Compound, Symmetry, Theory, Remark, Calculated blueshift of the absorption onset from the bandgap [eV], Photon energy hν at the 10 per micron onset of direct absorption [eV], Direct absorption coefficient at 589 nm [per μm], Maximum theoretical PV efficiency for a 0.5-micrometer-thick absorber (direct absorption only) [%]
Pa₂ICl₈, C2/m, r2SCAN+rVV10 shifted to the HSE06 gap, -, 0.02, 0.86, 0.33, 12.0
GaGeSe, R3̄m, r2SCAN+rVV10 shifted to the HSE06 gap, -, 0.12, 2.71, 2.7, 26.5
HoCrO4, I41/a, r2SCAN+U shifted to the HSE06 gap, 4f levels left out, 0.46, 2.67, 0.00, 5.8
Li₂MnSnO₄, I4̄m2, r2SCAN+U shifted to the HSE06 gap, -, 0.51, 5.06, 0.00, 10.9
C₁₀H₈Cu₃I₃N₂S, P1̄, r2SCAN+rVV10 shifted to the HSE06 gap, -, 0.06, 2.45, 0.00, 18.2
Mn(SO₄)Cl, C2/c, r2SCAN+U shifted to the HSE06 gap, -, 0.08, 3.11, 0.00, 8.9
La₃O₃S, R3̄, r2SCAN shifted to the HSE06 gap, -, 0.19, 1.18, 15, 24.7
RhTe₆Cl₃, R3̄c, r2SCAN+rVV10 shifted to the HSE06 gap, -, 0.15, 2.19, 5.6, 23.4
ZnGaAlTe₄, I4̄, r2SCAN shifted to the HSE06 gap + spin-orbit coupling, -, 0.37, 2.61, 2.0, 19.2
TlGd₂CuS₄, Cmcm, r2SCAN shifted to the HSE06 gap, -, 1.02, 3.24, 0.00, 9.7
Ba₂La₂Se₅, Cmce, r2SCAN+rVV10 shifted to the HSE06 gap, -, 0.09, 3.28, 0.00, 14.7
CH₃NH₃SnBr₃, Pm, r2SCAN+rVV10 shifted to the HSE06 gap, -, 0.08, 2.22, 8.6, 30.8